crystal  space group  case  theory  remark  result
MgAg2SiTeSe3  Cm  -  GGA-PBEsol  doubtful  hole effective mass (harmonic mean over directions) 0.255 mₑ
ZnHgMg2Te4  Pm, #6  -  GLLB-SC  -  hole effective mass (harmonic mean over directions) 0.219 mₑ
CdCl2  -  two-dimensional structure  r²SCAN  doubtful  hole effective mass (harmonic mean over directions) 1.165 mₑ
In2CuNaSe2Te2  C2, #5  -  r²SCAN  -  hole effective mass (harmonic mean over directions) 0.284 mₑ
SeS  P1, #1  ε_biax = +3% in the (001) plane  GLLB-SC  doubtful  hole effective mass (harmonic mean over directions) 1.021 mₑ
C10HgMn2O10  P-1, #2  -  r2SCAN+rVV10  -  hole effective mass (harmonic mean over directions) 3.761 mₑ
CdLiSeH  R-3m, #166  at the lattice parameters of LiZnSeH  TASK  -  hole effective mass (harmonic mean over directions) 0.702 mₑ
N2O  Pnma, #62  -  HSE06+D3  doubtful  hole effective mass (harmonic mean over directions) 3.884 mₑ
wolframite NbInO4  -  +0.5% uniaxial deformation along [010]  r²SCAN  doubtful  hole effective mass (harmonic mean over directions) 1.991 mₑ
H8TiAs2F6  P-3m1  -  LDA  doubtful  hole effective mass (harmonic mean over directions) 9.161 mₑ
HgPbCs2Cl6  Fm-3m, #225  -  MS2  -  hole effective mass (harmonic mean over directions) 0.485 mₑ
Sr3Bi2O4Te2  R-3m  -  rVV10  -  hole effective mass (harmonic mean over directions) 0.221 mₑ; GH 21.12 GPa; modulus of elasticity (Hill average) 55.56 GPa; elastic constant C11 104.8 GPa; elastic constant C12 47.74 GPa
TiCr2CdO6  R3, #146  -  GGA-PBEsol  -  hole effective mass (harmonic mean over directions) 1.897 mₑ; GH 78.41 GPa; modulus of elasticity (Hill average) 208.2 GPa; elastic constant C11 333.9 GPa; elastic constant C12 174.7 GPa; elastic constant C13 144.3 GPa
C4H4Cl2  P-1, #2  -  LDA  -  hole effective mass (harmonic mean over directions) 3.403 mₑ
XeC2O4F2  C2/m, #12  under 1 GPa  r2SCAN+D3(BJ)  doubtful  hole effective mass (harmonic mean over directions) 5.216 mₑ
C5RuSe5  C2/c, #15  under 8 GPa  r2SCAN+rVV10  doubtful  hole effective mass (harmonic mean over directions) 0.874 mₑ
Zn2Hg3Mg2S7  R3m, #160  -  BLYP  -  hole effective mass (harmonic mean over directions) 0.348 mₑ
AlInB2N4  I-42m, #121  -  v2-sregTM  doubtful  hole effective mass (harmonic mean over directions) 0.622 mₑ
C50H48N6S2  P-1  -  mBEEF  doubtful  hole effective mass (harmonic mean over directions) 2.510 mₑ
HgPbSe2  I-42d, #122  -  LDA  -  hole effective mass (harmonic mean over directions) 0.815 mₑ
Al2K2S3Te  C2, #5  at the lattice parameters of Ag2Al2S3Te  r²SCAN  -  hole effective mass (harmonic mean over directions) 0.894 mₑ
PtSnTiSe6  Cm, #8  -  rev-vdW-DF2  -  hole effective mass (harmonic mean over directions) 0.386 mₑ
MoW3Se6Te2  Pmm2, #25  [010]–[001] shear strain: +6.75%  r2SCAN+rVV10  -  hole effective mass (harmonic mean over directions) 0.996 mₑ
C6H7NO3  P2_1/m, #11  -  rVV10  doubtful  hole effective mass (harmonic mean over directions) 2.616 mₑ